Simulation summary

According to r²SCAN, FePt8 (space group I4/mmm) has a crystallographic density D_x of 19.82 g cm⁻³, an avg. NN distance r_NN of 2.723 angstrom, a cell parameter a of 8.329 angstrom, a lattice parameter c of 3.904 angstrom and an average distance from the Pt site to its 12 nearest neighbors of 2.776 angstrom.
At the HSE06 level, PbHg2Zn3Se6 (space group Pmm2) shows a crystallographic density D_x of 6.421 g cm⁻³, an avg. NN distance r_NN of 2.572 angstrom, a cell parameter a of 4.206 angstrom, a unit-cell edge length b of 4.213 angstrom, a lattice parameter c of 18.66 angstrom and an average distance from the Pb site to its 4 nearest neighbors of 2.930 angstrom.
According to r2SCAN+D3(BJ), SnMo3S7Te (space group P3m1) has a crystallographic density D_x of 5.306 g cm⁻³, an avg. NN distance r_NN of 2.477 angstrom, a cell parameter a of 3.318 angstrom, a lattice parameter c of 24.90 angstrom and an average distance from the Sn site to its 6 nearest neighbors of 2.519 angstrom.
At the r²SCAN level, PdAg2Te (space group Cmcm) shows a crystallographic density D_x of 9.024 g cm⁻³, an avg. NN distance r_NN of 2.692 angstrom, a cell parameter a of 8.301 angstrom, a unit-cell edge length b of 6.896 angstrom, a lattice parameter c of 5.783 angstrom and an average distance from the Te site to its 6 nearest neighbors of 2.828 angstrom.